Simulation summary

MgAl$_{2}$O$_{4}$ [Imma], under biaxial strain of -1.2% in the (010) plane by PBE → softest optical mode frequency at q = 0 (negative if unstable) 224.2 cm-1